DFT results

non-crystalline Si0.57Ca0.43O0.938N0.421 by r2SCAN+rVV10 (remark: a learned potential made the glass) → harmonic specific heat at 500 K 0.900 J/(g K), harmonic specific heat at 600 K 0.948 J/(g K)